Calculated properties

Within RPBE-D3//r²SCAN+rVV10, hexafluoroacetylacetone (enol) adsorbed on hydroxylated monoclinic HfO2(-111), with 2.3 terminal OH, 2.3 bridging OH and 2.3 H2O per nm² (coverage 0.76 per nm², reacted: split into C5HO2F6 (on Hf) and H (on O), 1 O-H bond opened) (remark: not checked against measurements; other products may be lower) is found to have a ΔE_ads, reactive, from the gas phase (exothermic < 0) of -1.15 eV.

Within HSE06-D3//r²SCAN+rVV10, SiMe3Cl adsorbed on bare 4H-SiC(11-20) (coverage 0.93 per nm², reacted: split into SiC2H6Cl (on C and Si) and CH3 (on Si), 1 Si-C bond opened) (remark: the same calculation in r2SCAN+rVV10 missed its lab check; other products may be lower) is found to have a ΔE_ads, reactive, from the gas phase (exothermic < 0) of -3.54 eV.

Cu(100) with adsorbed SiH2I2 and no other surface species or termination layer (coverage 0.99 per nm², reacted: split into SiH2 (on Cu) and 2 × I (on Cu), 2 I-Si bonds opened) was studied in vdW-DF2 (remark: the same calculation in r2SCAN+rVV10 missed its lab check; other products may be lower), where its ΔE_ads, reactive, from the gas phase (exothermic < 0) equals -1.78 eV.

Within ωB97M-V//r²SCAN+rVV10, O3 adsorbed on bare monoclinic ZrO2(001) (coverage 0.93 per nm², reacted: split into O2 (on Zr) and O (on O and Zr), 1 O-O bond opened) (remark: the surface is metastable, as it has a lower form; other products may be lower) is found to have a ΔE_ads, reactive, from the gas phase (exothermic < 0) of -2.29 eV.